Calculated properties

| Crystal | Space group | Method | Remark | Result | measured |
|---|---|---|---|---|---|
| B1 lithium fluoride | - | DFT (PBEsol) | - | average high-frequency dielectric constant 2.068; n_avg (long-wavelength limit, mean over directions) 1.438; birefringence (ne − no) 0.000 | electronic permittivity = 1.9 (table mostly at 300 K), refractive index = 1.3915 (cubic, at 589 nm, 298 K) |
| Sn5GeC6 | No. 157 | DFT (PBEsol) | doubtful | average high-frequency dielectric constant 9.470; n_avg (long-wavelength limit, mean over directions) 3.077 | - |
| potassium metaantimonate (KSbO3) | No. 148 | DFT (PBEsol) | - | average high-frequency dielectric constant 3.232; n_avg (long-wavelength limit, mean over directions) 1.798; birefringence (ne − no) -0.189 | - |
| Ba2ZrTiO6 | No. 225 | DFT (PBE) | - | average high-frequency dielectric constant 5.635; n_avg (long-wavelength limit, mean over directions) 2.374; birefringence (ne − no) 0.000 | - |
| Mg2SnSiO6 | No. 146 | DFT (PBEsol) | - | average high-frequency dielectric constant 3.581; n_avg (long-wavelength limit, mean over directions) 1.892; birefringence (ne − no) -0.107 | - |
| Hf2ZrS4TeSe | No. 8 | PBE+D3(BJ) | doubtful | average high-frequency dielectric constant 12.15; n_avg (long-wavelength limit, mean over directions) 3.486 | - |
| Y2AsPO8 | No. 119 | DFT (PBE) | - | average high-frequency dielectric constant 3.429; n_avg (long-wavelength limit, mean over directions) 1.852; birefringence (ne − no) 0.129 | - |
| ordered AlP0.5As0.5 | No. 160 | AM05 | - | average high-frequency dielectric constant 8.780; n_avg (long-wavelength limit, mean over directions) 2.963; birefringence (ne − no) 0.000 | - |